Compound & Symmetry & System & Functional & Remark & Result \\
\hline
Hf$_{3}$ZrAu$_{6}$In$_{6}$ & I$\bar{4}$2m & - & PET-MAD-S 1.6 (machine-learned potential) & - & energy of formation -0.32 eV/atom \\
GaAlO$_{3}$ (0001) surface & R$\bar{3}$ & slab thickness = 8.8 Å & HSE06@PBE & - & ionization energy 7.96 eV \\
α-quartz germania & P3$_{2}$21 & neutral native O interstitial, in the oxygen-rich limit, using a cell of 27 atoms & PW91 & doubtful: it includes the strain energy of another functional's geometry & defect formation energy 1.97 eV \\
Si$_{7}$C & Cm & neutral C-on-Si antisite (site 3 of 7), supercell of 32 atoms & PBEsol & doubtful: the result may have an error that comes from the set-up or the analysis & mean outward shift of the defect site's first shell of neighbours -0.303 Å \\